Calculated properties

## Ba2LaAg6 (space group P6/mmm), (10-10) surface plane, 7.2 Å film
AM05 results
remark: doubtful
density of electronic states g(E) within roughly 0.2 eV on either side of the Fermi level: 0.684 states/eV per atom